According to HSE06, B₆CaHg₂O₁₂ (C2, #5) has a calculated lowest direct bandgap of 5.29 eV, a calculated band gap including spin-orbit coupling of 5.14 eV, a volumetric mass density of 4.45 g/cm^3 and an energy above the lowest-energy combination of other phases of 39 meV/atom.
At the HSE06 level, CsCu3Se2 (P-3m1) shows a calculated lowest direct bandgap of 2.96 eV, a volumetric mass density of 4.24 g/cm^3 and an energy above the lowest-energy combination of other phases of -28 meV/atom.
According to HSE06, BeNaSb (P6₃/mmc, #194) has a calculated lowest direct bandgap of 2.13 eV.
According to r2SCAN+rVV10, S₃Zr (P2₁/m, #11) has a calculated lowest direct bandgap of 1.54 eV. In experiments on it, the smallest direct gap is 2.57 eV (ZrSe3 type, single crystal, E perpendicular to b, optical absorption).